DFT results

ordered Cs0.5Li0.5I (P4/nmm, No. 129) by DFT (r2SCAN) -> mean atomic volume 42.1 A^3/atom